DFT results

- an O vacancy with added N near the interface of amorphous Al2O3 on amorphous InGaZnO4, 0.7 Å into the amorphous InGaZnO4 from interface 2: r2SCAN (remark: one site in one model; a metastable level in HSE06; the glass itself may hold the carrier; the passivant doesn't stay bonded at the defect; includes a wider rearrangement of the stack; an unsure charge correction; its depth differs with its charge; the same calculation in HSE06 missed its lab check) transition level above valence band of amorphous InGaZnO4 (+5/+4) 0.99 eV
- O-vacancy defect with H and F added, near the a-HfO₂/a-InGaZnO₄ heterointerface, 0.0 Å into the a-HfO₂ from interface 1: HISS (remark: one site in one model; one charge is only metastable; the same calculation in HSE06 missed its lab check) transition level above valence band of amorphous InGaZnO4 (+2/0) 4.68 eV
- substitutional C on an O site near the amorphous SiO₂/amorphous InGaZnO₄ interface, 4.0 Å into the a-InGaZnO₄ from interface 1: HSE06 (remark: one site in one model; a metastable level; the glass itself may hold the carrier; includes a wider rearrangement of the stack; an unsure charge correction; this method missed its lab check) transition level above valence band of amorphous InGaZnO4 (+5/+4) 0.47 eV